DFT results

At the HSE level, a (110) slab of intermetallic CaZnIn4 (about 13 Å thick, orientation given in the ordered crystal's axes, with strontium in place of the outermost calcium) (remark: doubtful) shows a density of states within about 0.2 eV of the Fermi level of 0.330 states/eV per atom.
At the GGA-PBEsol level, a (101) slab of intermetallic RuIrCu (≈10 Å thick, Cu → Ag substitution at the outermost Cu sites) shows a density of states within about 0.2 eV of the Fermi level of 0.972 states/eV per atom.
According to r²SCAN, the (101) surface of CaCu4Zn4 (I4/m) (7.6 Å film) (remark: doubtful) has a density of states within about 0.2 eV of the Fermi level of 0.407 states/eV per atom.
At the r2SCAN+D3(BJ)-ATM level, the (100) surface of TiV5 (Cmmm) (4.3 Å film) shows a density of states within about 0.2 eV of the Fermi level of 1.086 states/eV per atom.
According to GGA-PBEsol, a (10-10)-oriented surface of intermetallic CoCuSn2 (P-3m1, no. 164) (3.4 Å thin film) has a density of states within about 0.2 eV of the Fermi level of 1.174 states/eV per atom, a spin polarisation near the Fermi level of -54.84 % and a largest spin moment on one atom of 0.670 μB.
At the r²SCAN level, a (10-10)-oriented surface of In4PAs3 (R-3m, no. 166) (3.4 Å thin film) (remark: doubtful) shows a density of states within about 0.2 eV of the Fermi level of 0.384 states/eV per atom.
According to HSE, the (11-20) surface of Zr2AlC (R-3m) (9.9 Å film) has a density of states within about 0.2 eV of the Fermi level of 0.537 states/eV per atom.
According to optB86b-vdW, PaO2 (Fm-3m) has a density of states within about 0.2 eV of the Fermi level of 0.937 states/eV per atom and a mean Fermi velocity of 1.894 10⁵ m/s.
According to HSE, the (100) surface of ThZn4 (I4/mmm) (6.3 Å film) has a density of states within about 0.2 eV of the Fermi level of 0.743 states/eV per atom.
According to HSE, a (10-10)-oriented surface of intermetallic Sc3RhAl3Sn2 (P-62m, no. 189) (18.0 Å thin film) has a density of states within about 0.2 eV of the Fermi level of 0.272 states/eV per atom.
At the HSE03 level, a (001)-oriented surface of Ag3Te2 (silver telluride) (P-421m, no. 113) (10.2 Å thin film) shows a density of states within about 0.2 eV of the Fermi level of 0.489 states/eV per atom.
According to r²SCAN, the (110) surface of Ru2NiCu (P4/mmm) (7.2 Å film) has a density of states within about 0.2 eV of the Fermi level of 1.647 states/eV per atom.
At the HSE level, the (110) surface of Y3Cu4Si2 (C2/m) (7.6 Å film) shows a density of states within about 0.2 eV of the Fermi level of 0.421 states/eV per atom.
According to vdW-DF2, a (010)-oriented surface of intermetallic AuAg5Zn6 (Cmmm, no. 65) (19.7 Å thin film) has a density of states within about 0.2 eV of the Fermi level of 0.274 states/eV per atom.
At the TASK level, a (100) slab of CaCuP2 (calcium copper phosphide) (thickness ≈ 10 Å, indices referred to the ordered cell) (remark: doubtful) shows a density of states within about 0.2 eV of the Fermi level of 0.320 states/eV per atom.
At the r²SCAN level, a (11-20)-oriented surface of intermetallic RuNi2Cu (R3m, no. 160) (6.4 Å thin film) shows a density of states within about 0.2 eV of the Fermi level of 1.091 states/eV per atom, a spin polarisation near the Fermi level of -34.34 % and a largest spin moment on one atom of 1.112 μB.